Calculated properties

LiTlCl4 (C2/m) by rVV10 (remark: doubtful) -> hole effective mass (harmonic mean over directions) 1.242 m0
orthorhombic O1 S2 Sb2 (Cmc21, No. 36) by TASK -> hole effective mass (harmonic mean over directions) 0.532 m0
Al2Te2ClI (P1) by r2SCAN+D3(BJ) -> hole effective mass (harmonic mean over directions) 0.643 m0
monoclinic S4 Se2 Sn2 Zr1 (C2/m, No. 12) by r2SCAN+D3(BJ) -> hole effective mass (harmonic mean over directions) 0.496 m0
monoclinic Br2 Cl3 In1 K4 (C2/m, No. 12) by vdW-DF2 -> hole effective mass (harmonic mean over directions) 1.125 m0
orthorhombic Cd1 Cs1 Cu1 S2 (Cmme, No. 67) by vdW-DF2 (remark: doubtful) -> hole effective mass (harmonic mean over directions) 1.343 m0
MgSbSe2Br (C2/m) by r2SCAN -> hole effective mass (harmonic mean over directions) 1.610 m0
tetragonal Ag1 La1 O8 W2 (I-4, No. 82) by LDA (remark: doubtful) -> hole effective mass (harmonic mean over directions) 6.022 m0
rhombohedral Mg2 Se1 Te1 (R-3m, No. 166) by TASK -> hole effective mass (harmonic mean over directions) 0.379 m0
trigonal H2 O6 P2 Zr1 (P-3, No. 147), 2D form, 2 layers by TASK -> hole effective mass (harmonic mean over directions) 2.737 m0
monoclinic Pt1 Se4 Sn1 (C2/m, No. 12), 2D form, 1 layer by optB88-vdW -> hole effective mass (harmonic mean over directions) 0.465 m0
monoclinic Cd5 S1 Se1 Te3 (Cm, No. 8) by PBEsol -> hole effective mass (harmonic mean over directions) 0.404 m0, G_VRH 14.91 GPa, aggregate Young's modulus Y (VRH) 40.36 GPa, polycrystalline Poisson's ratio ν (Hill average) 0.353, polycrystalline longitudinal sound velocity 3.398 km/s
K2TeI2Br2 (Fmmm) by r2SCAN -> hole effective mass (harmonic mean over directions) 1.893 m0, G_VRH 5.28 GPa, aggregate Young's modulus Y (VRH) 13.71 GPa, formation energy referenced to the I4/mmm phases of K2TeI4 and K2TeBr4 -4.937 meV per atom, polycrystalline Poisson's ratio ν (Hill average) 0.299, polycrystalline longitudinal sound velocity 2.225 km/s
tetragonal Cd1 S4 Se1 Zn4 (I-4m2, No. 119) by r2SCAN -> hole effective mass (harmonic mean over directions) 0.388 m0
BaScAuS3 (Cmcm) by PBEsol -> hole effective mass (harmonic mean over directions) 0.609 m0, G_VRH 33.15 GPa, aggregate Young's modulus Y (VRH) 84.68 GPa, polycrystalline Poisson's ratio ν (Hill average) 0.277, polycrystalline longitudinal sound velocity 4.220 km/s
C3NH5Br (P-1), sheet, 1 layer by r2SCAN+D3(BJ) (remark: doubtful: two programs disagree under rVV10) -> hole effective mass (harmonic mean over directions) 3.668 m0
trigonal Al2 O6 Pb1 Zr1 (P-3m1, No. 164) by r2SCAN-L -> hole effective mass (harmonic mean over directions) 1.565 m0
CsRb3Li4Si2O8 (P1) by PBEsol (remark: doubtful) -> hole effective mass (harmonic mean over directions) 3.632 m0
orthorhombic Ca2 O5 S1 Ti2 (Fmm2, No. 42) by r2SCAN -> hole effective mass (harmonic mean over directions) 2.943 m0
rhombohedral Be1 Cd3 Se3 Te1 (R3m, No. 160) by r2SCAN -> hole effective mass (harmonic mean over directions) 0.360 m0, G_VRH 20.02 GPa, aggregate Young's modulus Y (VRH) 53.44 GPa, formation energy referenced to the P-43m phases of BeCd3Se4 and BeCd3Te4 13.67 meV per atom, polycrystalline Poisson's ratio ν (Hill average) 0.335, polycrystalline longitudinal sound velocity 3.840 km/s
rhombohedral Al1 Na1 O6 Pb1 Sn1 (R3, No. 146) by PBEsol (remark: doubtful) -> hole effective mass (harmonic mean over directions) 3.071 m0
Rb4K4Ag4As3P (Cm) by PBEsol (remark: doubtful) -> hole effective mass (harmonic mean over directions) 2.600 m0
trigonal In1 Se3 Y1 (P3m1, No. 156) by r2SCAN+D3(BJ) -> hole effective mass (harmonic mean over directions) 0.563 m0
monoclinic C3 N6 Sc1 Y1 (Cm, No. 8) by BLYP (remark: doubtful) -> hole effective mass (harmonic mean over directions) 1.377 m0
NaLiN6 (P2/m) by BLYP+D3 -> hole effective mass (harmonic mean over directions) 2.181 m0
monoclinic Hg2 Mg1 Te3 (Cc, No. 9) by PBEsol (remark: doubtful: the gap is so narrow that the bands may be inverted) -> hole effective mass (harmonic mean over directions) 0.075 m0
AgInSe2O8 (C2/m) by r2SCAN (remark: doubtful) -> hole effective mass (harmonic mean over directions) 3.274 m0
cubic Cl6 Pd1 Tl2 (Fm-3m, No. 225) by rev-vdW-DF2 (remark: doubtful) -> hole effective mass (harmonic mean over directions) 1.829 m0
monoclinic Se5 Te1 W3 (Cm, No. 8) by GFN1-xTB (tight binding) (remark: doubtful: it relaxed to a cell whose proportions differ from the given one's by over 8%) -> hole effective mass (harmonic mean over directions) 0.898 m0
MgHgZnTe3 (Cm) by LDA -> hole effective mass (harmonic mean over directions) 0.154 m0
orthorhombic C4 N3 Na4 P1 (Fmm2, No. 42) by optB88-vdW (remark: doubtful) -> hole effective mass (harmonic mean over directions) 3.986 m0
rhombohedral F1 Lu1 O1 (R-3m, No. 166) by PBEsol (remark: doubtful) -> hole effective mass (harmonic mean over directions) 1.469 m0